* K2SeCl4 (space group I4/mmm): WC (remark: doubtful) electron effective mass 0.79 m_e
* Cu₂ZnHfSe₄ (space group I4̄): PBEsol electron effective mass 0.52 m_e
* In₂Al₃As₂Sb₃ (space group Imm2): r²SCAN electron effective mass 0.09 m_e
* Ba3SrMg2As4 (space group Cm): r²SCAN electron effective mass 0.39 m_e
* AgGaCl₃Br (space group P1): PBEsol electron effective mass 0.46 m_e
* TaGaSCl₄ (space group C2): r2SCAN+rVV10 electron effective mass 1.80 m_e
* In₂Ga₂AlAs₂Sb₃ (space group Cm): HSE06 electron effective mass 0.05 m_e
* Cd₃HgZn₂Te₆ (space group P3m1): PBEsol (remark: doubtful: the gap is so narrow that the bands may be inverted) electron effective mass 0.03 m_e